[r²SCAN+rVV10] hexagonal Sr3SbBO3 in P63/mmc, #194, (10-12) face: E_vac − E_VBM (semilocal DFT) = 2.93 eV, depth of the conduction band minimum below the vacuum level in semilocal DFT = 0.37 eV
[DFT (r2SCAN)] SrY2O4 in Pnma, (010) surface, atoms: as cut: E_vac − E_VBM (semilocal DFT) = 4.72 eV, depth of the conduction band minimum below the vacuum level in semilocal DFT = 0.43 eV
[r²SCAN+rVV10] γ-Ca3(PO4)2, (0001) face, atoms: as cut: E_vac − E_VBM (semilocal DFT) = 3.62 eV, depth of the conduction band minimum below the vacuum level in semilocal DFT = -2.71 eV
[DFT (r2SCAN)] zinc-blende BeS, (110) face, atoms: as cut: E_vac − E_VBM (semilocal DFT) = 5.79 eV, depth of the conduction band minimum below the vacuum level in semilocal DFT = 2.19 eV